With r²SCAN, we obtain for an ordered substitutional alloy with Al occupying 1/2 of the Ga sites in gallium nitride (GaN) [P63mc, No. 186] (wurtzite, charge-neutral GaAlN2 supercell, space group P3m1, Al occupying entire (0001) planes, uniaxial tension along [0001], other stress components relaxed) a strain energy (at 1% tensile strain) of 1.2 meV/atom, a strain energy (at 2.5% tensile strain) of 7.7 meV/atom, a strain energy (at 5% tensile strain) of 30.8 meV/atom, a strain energy (at 7.5% tensile strain) of 68.1 meV/atom, a strain energy (at 10% tensile strain) of 117.5 meV/atom and a strain energy (at 12.5% tensile strain) of 175.8 meV/atom. With r²SCAN, we obtain for silicon (Si) [Fd-3m, No. 227] (under isotropic tensile stress) a strain energy (at 12% mean linear strain) of 539.5 meV/atom, a strain energy (at 14% mean linear strain) of 688.6 meV/atom, a strain energy (at 16% mean linear strain) of 843.9 meV/atom and a strain energy (at 18% mean linear strain) of 1002.8 meV/atom. With r²SCAN, we obtain for titanium nitride (TiN) [Fm-3m, No. 225] (under uniaxial compression along [111], all other stress components relaxed) a strain energy (at 21% compressive strain) of 602.4 meV/atom and a strain energy (at 22% compressive strain) of 651.2 meV/atom. With r²SCAN, we obtain for an ordered substitutional alloy with Mn occupying 1/8 of the Al sites in aluminum nitride (AlN) [P63mc, No. 186] (hexagonal wurtzite, P3m1-symmetric Al7MnN8 cell with no net charge, stretched along [0001], free of lateral and shear stress) a strain energy (at 15% tensile strain) of 193.2 meV/atom, a strain energy (at 16.2% tensile strain) of 223.9 meV/atom, a strain energy (at 16.7% tensile strain) of 235.6 meV/atom and a strain energy (at 17.5% tensile strain) of 254.9 meV/atom. With r²SCAN, we obtain for alumina (Al2O3) [R-3c, No. 167] (corundum-type, under pure shear stress along [1-100] on (11-20)) (remark: past the first instability in r2SCAN) a strain energy (at 17.5% shear strain) of 117.4 meV/atom, a strain energy (at 19.2% shear strain) of 135.9 meV/atom and a strain energy (at 21% shear strain) of 153.5 meV/atom.